First-principles data

- Ir<sub>4</sub>Cu<sub>3</sub>O<sub>12</sub> (Im-3): AM05+U density of states within about 0.4 eV of the Fermi energy 0.790 states/eV per atom
- Ti<sub>3</sub>Co<sub>4</sub>Al (Fmmm): PBEsol density of states within about 0.4 eV of the Fermi energy 0.919 states/eV per atom, spin polarization around the Fermi energy 18.70 %, maximum site-projected spin moment 0.707 Bohr magnetons
- Lu<sub>3</sub>TlC (Pm-3m), chlorine incorporated on the carbon sublattice (Cl<sub>C</sub>), site fraction 1/8: AM05 (remark: doubtful: it includes the strain energy of another functional's geometry) ΔE<sub>sub</sub> -0.15 eV
- CaZnGa<sub>3</sub> (I-4m2), (100) surface, 6.2 Å thick film: r2SCAN computed bandgap energy 0.00 eV
- TaCoAl<sub>2</sub> (P4/mmm), (110) surface, 6.0 Å thick film: r2SCAN (remark: doubtful) spin polarization around the Fermi energy 0.84 %
- Mn<sub>5</sub>Co<sub>6</sub>Si (Immm), (001) surface, 5.9 Å thick film: HSE06 net magnetization 2.42 μB/atom
- InGaSe<sub>2</sub> (P3m1), isolated sheet, 1-layer-thick film: r2SCAN+D3(BJ) formation energy -0.59 eV atom⁻¹
- Pt<sub>2</sub>Cu, thin (001)-oriented layer, thickness of about 11 Å, with substitution of the outermost Pt by Ni: HSE06 net magnetization 0.34 μB/atom
- Hf<sub>2</sub>RhNiCu<sub>2</sub>Al<sub>2</sub> (P-4m2), ruthenium incorporated on the rhodium sublattice (Ru<sub>Rh</sub>), site fraction 1/4: PBEsol density of states within about 0.4 eV of the Fermi energy 0.527 states/eV per atom
- Sc<sub>6</sub>GeAs<sub>2</sub>Te<sub>3</sub> (P-1), neutral tellurium-on-scandium antisite (Te<sub>Sc</sub>) (next to 1 As, 2 Ge and 3 Te), 36 atoms per supercell: r2SCAN average displacement of first-nearest-neighbor atoms away from the defect site 0.148 Å, maximum host-atom displacement 0.328 Å
- AgAlSiTe<sub>2</sub>Se<sub>2</sub> (C2): TASK (remark: doubtful) harmonic mean of the directional hole effective masses 1.060 mₑ
- Ir2In3 (P-3m1), (0001) surface, 16.5 Å film: HSE06 density of states within about 0.2 eV of the Fermi energy 0.422 states/eV per atom
- Cs<sub>3</sub>RbPd<sub>2</sub>Se<sub>4</sub> (Cm): HSE06 Hill shear modulus 11.64 GPa, Hill Young's modulus E<sub>H</sub> 30.52 GPa, ΔE<sub>mix</sub> vs. Immm Rb<sub>2</sub>PdSe<sub>2</sub> and Immm Cs<sub>2</sub>PdSe<sub>2</sub> 3.644 meV atom⁻¹, ν (Hill average) 0.312, longitudinal wave velocity of the polycrystalline aggregate 2.849 km/s, transverse sound velocity v<sub>t</sub> of the polycrystalline aggregate 1.491 km/s
- SiGeO<sub>4</sub> (C222<sub>1</sub>): PBEsol electron effective mass 0.52 mₑ
- Sc7Rh2Se2, (010) film, about 14 Å thick (on the ordered crystal's own axes), with Ru for the outermost Rh: PBEsol density of states within about 0.2 eV of the Fermi energy 0.875 states/eV per atom
- ZnFePO<sub>5</sub> (P-1), neutral iron-on-zinc antisite (Fe<sub>Zn</sub>), 32 atoms per supercell: HISS (remark: doubtful) computed maximum gap around the Fermi energy 3.042 eV